Computed values

r2SCAN+rVV10 gives a stack of α-In2Se3-type Ga2Se3 (fourfold side up), α-In2Se3-type Ga2Se3 (fourfold side down) and α-In2Se3-type Ga2Se3 (fourfold side down) (bottom to top) in AcBbA BcCaB CaAbC stacking (stacking notation starts at the bottom, capitals mark anions) (remark: not checked against measurements; rough, as the gap is nearly or fully closed) a valence band maximum relative to the vacuum above (at 0.32 of the way from Γ to M) of -6.369 eV, a share of the valence band maximum on layer 1 from the bottom of 0.00 %, a share of the valence band maximum on layer 2 from the bottom of 0.00 %, a share of the valence band maximum on layer 3 from the bottom of 100 %, a conduction band minimum relative to the vacuum above (at Γ) of -6.255 eV and a share of the conduction band minimum on layer 1 from the bottom of 49 %.
HSE06 on r2SCAN geometries gives an O atom (bonded to 4 In; to 3 In without the defect; 2.78 Å from the defect) at an O vacancy holding two H (charge 0; as two H on metals; the missing O was bonded to 1 In, 1 Ga and 2 Zn; nearest metals Ga at 1.8 Å, Zn at 2.0 Å, In at 2.2 Å, Zn at 2.3 Å and In at 3.6 Å) in amorphous InGaZnO4 (cooled at 270 K/ps) (remark: such values missed their lab check; a learned potential made the glass) a quadrupole coupling C_Q of ¹⁷O of 3.32 MHz.
PBE0-D3(BJ) on r2SCAN+rVV10 geometries predicts that the reaction Si-O + NH3 → Si-NH2 + H-O of one molecule with one Si-O bond in amorphous SiO2 with one OH group to six Si (modelled as Si36O75H6) (at one 1.62 Å bond picked for a low product, with the attacked Si bonded to 4 O, and the leaving O to 2 Si at an angle of 152° to the bond) (remark: not checked against measurements; the glass is a bond-switching model) has an energy of the molecule beside the bond before it reacts (relative to the free gas and the empty glass) of -0.77 eV.
r2SCAN with semicore states predicts that an O atom (bonded to 4 In at 2.10 to 2.32 Å) in amorphous InGaZnO_x (In/Ga/Zn molar ratio 3/1/2) (quenched, defect-free, sample ID 7) (remark: such values missed their lab check; a learned potential made the glass; the sign means little, as η is near 1) has a quadrupole coupling C_Q of ¹⁷O of -1.78 MHz.
scalar-relativistic MP2 predicts that an isolated C⁰–Ni⁰ atom pair (CM-frame energies, classical scattering off the repulsive wall of the lowest electronic state found) (remark: not checked against measurements; far from CCSD(T), as second order isn't enough) has a momentum-transfer cross section (at 100 eV) of 1.78 Å², a momentum-transfer cross section (at 300 eV) of 1.06 Å², a momentum-transfer cross section (at 1000 eV) of 0.508 Å² and a momentum-transfer cross section (at 3000 eV) of 0.209 Å².
PBEsol predicts that boron incorporated interstitially at the coincidence phase boundary between (111)-oriented Al3Sc and Ti-terminated, (111)-oriented TiN (area per solute 0.87 nm², supercell with 1:4 surface cells, rotation angle 0°, in-plane strains in TiN of -3.4% and -3.4%) (remark: not checked against measurements; an idealized interface, with no sites tried inside the TiN) has a segregation energy from an interstitial site in bulk Al3Sc (negative if bound) (most stable site) of -0.50 eV.
transition-state theory on optB88-vdW//r2SCAN+rVV10 gives MoOCl4 adsorbed on a full inhibitor layer of acetylacetone (enol) (bound by Hacac → C5H7O2* + ½ H2; 2.7 per nm²) on bare tungsten(110) (supercell area of 1.48 nm²) (remark: not checked against measurements; each molecule is taken to wait as the bound ion; the adsorbed precursor is ionized, so this holds only at about one per cell; with estimated vibrations) a Arrhenius activation energy of molecular desorption (400 °C) of 1.54 eV, a log10 of the rate constant of molecular desorption in s⁻¹ (250 °C) of 1.7, a log10 of the rate constant of molecular desorption in s⁻¹ (400 °C) of 5.0 and a log10 of the rate constant of molecular desorption in s⁻¹ (550 °C) of 7.1.
r2SCAN + T-matrix gives Cu on B's site in c-BAs (charge -2) (remark: not checked against measurements) a resonant phonon-scattering frequency of 3.5 THz.
transition-state theory on r2SCAN+rVV10 predicts that the reaction O-[C3H9Si]* + Hf(NEtMe)4 → O-Hf(NEtMe)3* + [C3H9Si]NEtMe (Hf(NEtMe)4 = tetrakis(ethylmethylamido)hafnium) at a full inhibitor layer of (dimethylamino)trimethylsilane (bound by SiMe3(NMe2) + H* → SiC3H9* + C2H7N; 2.8 per nm²) on non-crystalline SiO2 with 4.1 surface OH groups per square nanometer (A = 1.45 nm², P = 10 Pa) (remark: not checked against measurements; a higher saddle may lie on the way; from a constrained structure, not a true saddle; one patch of a glass that a learned potential made; the slab has a lower form; with estimated vibrations) has a log10 of the prefactor of the reaction from the adsorbed state in s⁻¹ (250 °C) of 8.7 and a log10 of the rate constant of the reaction from the adsorbed state in s⁻¹ (250 °C) of -16.8.
HISS gives O-deficient site (V_O) with added H close to the a-Al2O3/a-SiO2 interface (z = 0.6 Å into amorphous Al2O3, with z = 0 at interface 1) (remark: one site in one model; a metastable level in HSE06; the passivant doesn't stay bonded at the defect; includes a wider rearrangement of the stack; an unsure charge correction; its depth differs with its charge; the same calculation in HSE06 missed its lab check) a transition level above valence band of amorphous Al2O3 (+3/+2) of 4.89 eV.
HISS predicts that an antimony atom occupying a nitrogen lattice site (SbN) in β-silicon nitride (N site with Si coordination number 3 and average bond distance 1.74 Å, supercell moment 0 μB for charge +4, 1 μB for charge +3) (remark: it has rearranged away from the named sites; an unsure charge correction; such barriers missed their lab check, and real ones can be far lower) has a classical capture barrier from the configuration-coordinate curves (hole capture at charge +3) of 0.08 eV and a Marcus capture barrier (hole capture at charge +3) of 0.08 eV.
RPBE predicts that a nickel atom occupying a silicon lattice site (NiSi) in RhSi (rhodium silicide) [Pnma] (remark: not checked against measurements; it's magnetic in only some functionals) has a formation energy relative to that of Ni's most stable site (extreme Rh-rich limit, where a native defect costs no energy) of 0.00 eV, a formation energy relative to that of Ni's most stable site (extreme Si-rich limit, where a native defect costs no energy) of 4.46 eV and a formation energy relative to that of Ni's most stable site (chemical potentials midway between their two extremes) of 1.62 eV.